InAlCl6 [C2], +1% biaxial strain in the (001) plane / HSE06+D3 / volume: 25.8 Å3/atom